Calculated properties

AlTa₈ (I4/mmm), under biaxial strain of +0.5% in the (001) plane | PBEsol | density of states within about 0.2 eV of the Fermi level 1.058 states/eV per atom | energy relative to the unstrained cell 0.595 meV/atom | mean in-plane stress, positive in tension 0.936 GPa
Ti4IrAg (P4/mmm) | HSE06 | density of states within about 0.2 eV of the Fermi level 0.341 states/eV per atom
PtTa₃ (Pm3̄n) | optB88-vdW | density of states within about 0.2 eV of the Fermi level 1.208 states/eV per atom
Ti2PdRhZn2In2 (P-4m2) | r2SCAN+rVV10 | density of states within about 0.2 eV of the Fermi level 0.301 states/eV per atom
Ni₂MoTi₃ (P4/mmm) | WC | density of states within about 0.2 eV of the Fermi level 1.165 states/eV per atom
In₆Zr (Fm3̄m) | MS-PBEl | density of states within about 0.2 eV of the Fermi level 0.506 states/eV per atom
Zr4LiZn3 (P4/mmm) | LDA (VWN) | density of states within about 0.2 eV of the Fermi level 0.660 states/eV per atom
NiCu₃ (Pmm2) | LDA | density of states within about 0.2 eV of the Fermi level 0.523 states/eV per atom | mean Fermi velocity 4.599 10⁵ m/s
Ti₂Ge (P4/nmm) | r2SCAN+SOC | density of states within about 0.2 eV of the Fermi level 0.845 states/eV per atom | energy relative to the P-62m structure 35.30 meV/atom
Ag₃AsSe₄ (P4̄3m), under biaxial strain of -2.4% in the (111) plane | BLYP | density of states within about 0.2 eV of the Fermi level 0.726 states/eV per atom | energy relative to the unstrained cell 5.043 meV/atom | mean in-plane stress, positive in tension -1.141 GPa
Au₂NiSc₃ (P4/mmm) | HSE06 | density of states within about 0.2 eV of the Fermi level 0.506 states/eV per atom
cubic perovskite SrFeO3 (Pm-3m), +1.5% uniaxial strain along [001] | r2SCAN | density of states within about 0.2 eV of the Fermi level 0.160 states/eV per atom | spin polarisation near the Fermi level 17.79 % | largest spin moment on one atom 3.304 μB | energy relative to the unstrained cell 1.331 meV/atom | uniaxial stress, positive in tension 2.748 GPa; vs experimental value: unstrained SrFeO3 (cubic perovskite, Pm-3m): ordered moment = 2.7 μB (for Fe, 77 K, stoichiometric, helical order)